Task: estimate the r²SCAN result for InAl₂P₃ (#9).
Answer: electron-phonon coupling λ with 0.05 holes per atom in r2SCAN 0.263, logarithmic mean energy of the phonons that couple with 0.05 holes per atom in r2SCAN 22.0 meV, superconducting temperature by anisotropic theory with 0.05 holes per atom in r2SCAN 0.0 K and superconducting temperature with 0.05 holes per atom in r2SCAN 0.0 K

Q: What does r²SCAN give for ErAgTe2 (P-421m)?
A: The electron-phonon coupling λ with 0.05 holes per atom in r2SCAN is 0.249, the logarithmic mean energy of the phonons that couple with 0.05 holes per atom in r2SCAN is 6.9 meV, the superconducting temperature by anisotropic theory with 0.05 holes per atom in r2SCAN is 0.0 K and the superconducting temperature with 0.05 holes per atom in r2SCAN is 0.0 K.

Q: What does r²SCAN give for wurtzite ZnSe (P63mc)?
A: The electron-phonon coupling λ with 0.05 holes per atom in r2SCAN is 0.149, the logarithmic mean energy of the phonons that couple with 0.05 holes per atom in r2SCAN is 10.9 meV, the superconducting temperature by anisotropic theory with 0.05 holes per atom in r2SCAN is 0.0 K and the superconducting temperature with 0.05 holes per atom in r2SCAN is 0.0 K.

Q: What does r²SCAN give for altaite (lead telluride)?
A: The electron-phonon coupling λ with 0.05 holes per atom in r2SCAN is 0.40, the logarithmic mean energy of the phonons that couple with 0.05 holes per atom in r2SCAN is 6.8 meV, the superconducting temperature by anisotropic theory with 0.05 holes per atom in r2SCAN is 0.4 K and the superconducting temperature with 0.05 holes per atom in r2SCAN is 0.3 K.
Experiment gives PbTe (Fm-3m) a superconducting temperature of 1.4 K (Tl-doped, maximum, p-type).

Task: estimate the r²SCAN result for alpha-SnSe (Pnma).
Answer: electron-phonon coupling λ with 0.05 holes per atom in r2SCAN 1.162, logarithmic mean energy of the phonons that couple with 0.05 holes per atom in r2SCAN 6.9 meV, superconducting temperature by anisotropic theory with 0.05 holes per atom in r2SCAN 8.3 K and superconducting temperature with 0.05 holes per atom in r2SCAN 7.1 K

Q: What does r²SCAN give for stannite Cu2HgGeTe4 (I-42m)?
A: The electron-phonon coupling λ with 0.05 holes per atom in r2SCAN is 0.146, the logarithmic mean energy of the phonons that couple with 0.05 holes per atom in r2SCAN is 7.9 meV, the superconducting temperature by anisotropic theory with 0.05 holes per atom in r2SCAN is 0.0 K and the superconducting temperature with 0.05 holes per atom in r2SCAN is 0.0 K.

Task: estimate the r²SCAN result for GeIrS (#14).
Answer: electron-phonon coupling λ with 0.05 holes per atom in r2SCAN 0.504, logarithmic mean energy of the phonons that couple with 0.05 holes per atom in r2SCAN 21.3 meV, superconducting temperature by anisotropic theory with 0.05 holes per atom in r2SCAN 2.9 K and superconducting temperature with 0.05 holes per atom in r2SCAN 2.8 K

Q: What does r²SCAN give for CdBe₄Te₅ (#119)?
A: The electron-phonon coupling λ with 0.05 holes per atom in r2SCAN is 0.184, the logarithmic mean energy of the phonons that couple with 0.05 holes per atom in r2SCAN is 13.6 meV, the superconducting temperature by anisotropic theory with 0.05 holes per atom in r2SCAN is 0.0 K and the superconducting temperature with 0.05 holes per atom in r2SCAN is 0.0 K.